Computed values

At the r2SCAN+rVV10 level, a surface Ru atom (bonded to 9 Ru, and to Cl and Al of the adsorbate; level with the adsorbate-free surface's top heavy atom) beside intact adsorbed AlMe2Cl on bare Ru(0001) surface (coverage = 0.99/nm2) (remark: at best metastable, as a reacted form is lower) shows a d$_{min}$(Ru–Ru) of 2.59 Å, a maximum bond distance r$_{max}$(Ru–Ru) of 2.85 Å, a Ru–Cl bond length to the adsorbate of 2.54 Å and a Ru–Al bond length to the adsorbate of 2.62 Å.